DFT results

crystal  system  functional  remark  thermochemical threshold energy at 0 K [eV]
gas-phase dissociative ionization e⁻ + Si(allyl)F3 → Si(allyl)F2⁺ + F + 2 e⁻  -  B2GP-PLYP-D3(BJ)//ωB97X-D3(BJ)  not checked against measurements  14.18
electron-attachment-induced fragmentation of gaseous Al(OAc) into OAc⁻ and a neutral aluminum atom  -  CCSD(T)//ωB97X-D3(BJ)  not checked against measurements  2.18
polar dissociation of an isolated SO₂F₂ molecule to SO₂F⁺ and F⁻ by electron impact  -  B2GP-PLYP-D3(BJ)//ωB97X-D3(BJ)  not checked against measurements  11.65
gas-phase dissociative electron attachment e⁻ + BH3(NMe3) → BH2(NMe3) + H⁻  -  ωB97M-V//ωB97X-D3(BJ)  not checked against measurements  3.63
the gas-phase dissociative ionization e⁻ + AsH2(NEt2) → AsH(NEt2) + H⁺ + 2 e⁻  -  B2GP-PLYP-D3(BJ)//ωB97X-D3(BJ)  not checked against measurements  16.28
gas-phase dissociative electron attachment e⁻ + Zr(NCO)(OMe)3 → Zr(OMe)3⁻ + NCO  -  ωB97M-V//ωB97X-D3(BJ)  not checked against measurements  4.97
gas-phase negative ion formation via e⁻ + RuOF₂ → RuOF⁻ + F  -  B2GP-PLYP-D3(BJ)//ωB97X-D3(BJ)  not checked against measurements; a ground state's spin is unsure  2.40
the gas-phase dissociative ionization e⁻ + CuCp(py) → Cu(py) + Cp⁺ + 2 e⁻  py: pyridine  PBE0-D3(BJ)//ωB97X-D3(BJ)  not checked against measurements  11.44
gas-phase dissociative ionization e⁻ + GeCl3(dmae) → GeCl2(dmae) + Cl⁺ + 2 e⁻  dmae: 2-dimethylaminoethoxo  B2GP-PLYP-D3(BJ)//ωB97X-D3(BJ)  not checked against measurements  16.45
dissociative electron ionisation of an isolated Zr(NH₂)₂ molecule into Zr(NH₂)⁺, neutral NH₂ and 2 outgoing electrons  -  ωB97M-V//ωB97X-D3(BJ)  not checked against measurements; a ground state's spin is unsure; spin-contaminated  10.31
gas-phase negative ion formation via e⁻ + ClF₂ → ClF⁻ + F  -  ωB97M-V//ωB97X-D3(BJ)  not checked against measurements  -1.62
EI fragmentation ScCl₃(NH₃) + e⁻ → [NH₃]⁺ + ScCl₃ + 2e⁻ (gas phase)  -  ωB97M-V//ωB97X-D3(BJ)  not checked against measurements  11.68
gas-phase negative ion formation via e⁻ + BrF₄ → BrF₃⁻ + F  -  ωB97M-V//ωB97X-D3(BJ)  not checked against measurements  -2.23
gas-phase dissociative ionization e⁻ + Ag(MeCp) → Ag + MeCp⁺ + 2 e⁻  -  B2GP-PLYP-D3(BJ)//ωB97X-D3(BJ)  not checked against measurements; a ground state's spin is unsure  9.40
the gas-phase dissociative ionization e⁻ + MoBr(CO) → Mo(CO) + Br⁺ + 2 e⁻  -  r²SCAN-D4//ωB97X-D3(BJ)  not checked against measurements  16.03
gas-phase dissociative electron attachment e⁻ + GaHMeCl → GaMeCl + H⁻  -  r²SCAN-D4//ωB97X-D3(BJ)  not checked against measurements  2.52